{"formula": "GaInAs2 (110) surface", "sg": "#26", "case": "thickness t = 10.7 Å", "xc": "r²SCAN-L", "CBM depth below vacuum [eV]": 4.02}